{"formula": "hydroxylated monoclinic HfO₂(1̄11) slab carrying 2.3 terminal OH groups, 2.3 bridging OH groups and 2.3 H₂O molecules per square nanometer of surface", "case": "C atom (bonded to H and 2 C, and to Hf of the surface) of intact adsorbed hexafluoroacetylacetone (enol), areal coverage of 0.76 per square nanometer", "xc": "PBEsol ΔSCF on r2SCAN+rVV10 geometries", "remark": "its lab check passed, but had no case like this; at best metastable, as a reacted form is lower; a bond of the surface opens", "C 1s core-level binding energy (CLBE, from the surface's pre-adsorption vacuum level, aligned to one measured peak) [eV]": 289.13}